Calculated properties

Formula; Case; Theory; Remark; O 1s XPS binding energy shift (initial-state approximation) referenced to the mean of all O sites in the defect-free film [eV]; Initial-state ΔBE(O 1s) vs. the same atom without the defect [eV]
amorphous indium-zinc oxide (1:2 In:Zn); "O atom (bonded to 1 In and 3 Zn; 3.76 Å from the defect) (the lower in shift of 2 such) at an O vacancy (charge 0; the missing O was bonded to 1 In and 3 Zn; nearest metals Zn at 1.7 Å, In at 2.4 Å, Zn at 2.4 Å, Zn at 2.7 Å and Zn at 3.0 Å)"; r2SCAN; "not checked against measurements; a learned potential made the glass; with the core hole its sign may differ"; 0.49; 0.07
amorphous indium-zinc oxide (1:1 In:Zn); "O atom (neighbours Zn at 1.94 Å (which has 4 O), Zn at 2.08 Å (4 O), Zn at 2.09 Å (4 O), In at 2.18 Å (5 O); 2.6 Å from the defect) at interstitial H (charge -1; as H on metal; nearest metals Zn at 1.7 Å, Zn at 1.8 Å, Zn at 2.8 Å, Zn at 3.1 Å and In at 3.5 Å)"; r2SCAN; "not checked against measurements; a learned potential made the glass; usually not the lowest form at this charge; without the cell's charged background, about 0.2 eV higher per unit of positive charge; with the core hole its sign may differ"; -0.50; -0.58
amorphous In-Ga-Zn oxide (In:Ga:Zn = 1:3:6); "O atom (neighbours Zn at 1.90 Å (which has 3 O), Zn at 1.95 Å (4 O), Zn at 1.98 Å (4 O), Zn at 2.04 Å (4 O); 2.84 Å from the defect) at interstitial H (charge -1; as H on metal; nearest metals Zn at 1.6 Å, Zn at 1.7 Å, Zn at 2.8 Å, Zn at 2.8 Å and Ga at 2.9 Å)"; r2SCAN; "not checked against measurements; a learned potential made the glass; usually not the lowest form at this charge; includes a lasting rearrangement of the glass; without the cell's charged background, about 0.2 eV higher per unit of positive charge; with the core hole its sign may differ"; -0.81; -0.65
a-InGaZnO (In:Ga:Zn = 2:3:1); "O atom (bonded to 3 In and 1 Ga; 3.68 Å from the defect) at interstitial H (charge -1; as H on metal; nearest metals Ga at 1.9 Å, In at 1.9 Å, Ga at 3.0 Å, Ga at 3.2 Å and Ga at 3.3 Å)"; r2SCAN; "not checked against measurements; a learned potential made the glass; usually not the lowest form at this charge; without the cell's charged background, about 0.2 eV higher per unit of positive charge; with the core hole its sign may differ"; -0.50; -0.11
amorphous In-Ga-Zn oxide (In:Ga:Zn = 3:2:1); "O atom (bonded to 2 In and 1 Ga; 2.92 Å from the defect) at an O vacancy (charge 0; the missing O was bonded to 2 In and 1 Ga; nearest metals In at 1.5 Å, In at 1.8 Å, Ga at 2.2 Å, In at 3.6 Å and Ga at 3.7 Å)"; r2SCAN; "not checked against measurements; a learned potential made the glass; the structure isn't a minimum in HSE06; with the core hole its sign may differ"; -0.07; 0.26
amorphous indium-zinc oxide (2:1 In:Zn); "O atom (bonded to 2 In and 2 Zn; to 1 In and 2 Zn without the defect; 3.04 Å from the defect) at interstitial H (charge -1; as a hydroxyl; nearest metals Zn at 2.5 Å, In at 2.6 Å, In at 2.6 Å, Zn at 2.7 Å and In at 2.9 Å)"; r2SCAN; "not checked against measurements; a learned potential made the glass; it may ionize in a larger cell; metals trap two of the electrons, and in HSE06 such forms are almost never as stable as charge +1; includes a lasting rearrangement of the glass; without the cell's charged background, about 0.2 eV higher per unit of positive charge; with the core hole its sign may differ"; -0.03; 0.34
amorphous gallium-zinc oxide (1:2 Ga:Zn); "O atom (bonded to 1 Ga and 3 Zn; to 1 Ga and 2 Zn without the defect; 3.91 Å from the defect) at an O vacancy (charge +2; the missing O was bonded to 1 Ga and 2 Zn; nearest metals Zn at 1.9 Å, Ga at 2.2 Å, Zn at 2.6 Å, Ga at 3.2 Å and Ga at 3.9 Å)"; r2SCAN; "not checked against measurements; a learned potential made the glass; includes a lasting rearrangement of the glass; without the cell's charged background, about 0.2 eV higher per unit of positive charge; with the core hole its sign may differ"; 0.04; 0.15
amorphous Ga-Zn oxide (Ga:Zn = 5:1); "O atom (bonded to 3 Ga; 3.31 Å from the defect) at an O vacancy (charge 0; the missing O was bonded to 3 Ga and 1 Zn; nearest metals Ga at 1.4 Å, Ga at 1.8 Å, Zn at 2.6 Å, Ga at 2.8 Å and Ga at 3.5 Å)"; r2SCAN; "not checked against measurements; a learned potential made the glass; includes a lasting rearrangement of the glass; with the core hole its sign may differ"; -0.42; -0.35
amorphous Ga2O3; "O atom (bonded to 3 Ga; 3.64 Å from the defect) at interstitial H (charge -1; as H on metal; nearest metals Ga at 1.6 Å, Ga at 2.8 Å, Ga at 2.9 Å, Ga at 3.0 Å and Ga at 3.2 Å)"; r2SCAN; "not checked against measurements; a learned potential made the glass; usually not the lowest form at this charge; without the cell's charged background, about 0.2 eV higher per unit of positive charge; with the core hole its sign may differ"; -0.06; -0.04
amorphous In-Ga-Zn oxide (In:Ga:Zn = 1:4:1); "O atom (neighbours Ga at 1.91 Å (which has 5 O), Ga at 2.02 Å (4 O), In at 2.32 Å (6 O), In at 2.35 Å (6 O); 1.75 Å from the defect) at an O vacancy (charge +2; the missing O was bonded to 3 Ga; nearest metals Ga at 1.6 Å, Ga at 2.3 Å, Ga at 3.0 Å, Ga at 3.2 Å and Ga at 3.3 Å)"; r2SCAN; "not checked against measurements; a learned potential made the glass; includes a lasting rearrangement of the glass; without the cell's charged background, about 0.2 eV higher per unit of positive charge; with the core hole its sign may differ"; 0.37; 0.75
a-InGaZnO (In:Ga:Zn = 5:1:3); "O atom (bonded to 1 In, 1 Ga and 2 Zn; 1.98 Å from the defect) at an O vacancy (charge +2; the missing O was bonded to 2 In and 2 Zn; nearest metals Zn at 1.8 Å, Zn at 2.0 Å, In at 2.4 Å, In at 2.4 Å and Ga at 3.1 Å)"; r2SCAN; "not checked against measurements; a learned potential made the glass; includes a lasting rearrangement of the glass; without the cell's charged background, about 0.2 eV higher per unit of positive charge; with the core hole its sign may differ"; 0.15; -0.47
amorphous indium-gallium oxide (1:2 In:Ga); "O atom (bonded to 2 In and 1 Ga; 2.94 Å from the defect) at interstitial H (charge -1; as a hydroxyl; nearest metals Ga at 2.4 Å, In at 2.7 Å, Ga at 2.8 Å, Ga at 3.1 Å and Ga at 3.2 Å)"; r2SCAN; "not checked against measurements; a learned potential made the glass; metals trap two of the electrons, and in HSE06 such forms are almost never as stable as charge +1; includes a lasting rearrangement of the glass; without the cell's charged background, about 0.2 eV higher per unit of positive charge; with the core hole its sign may differ"; 0.08; 0.56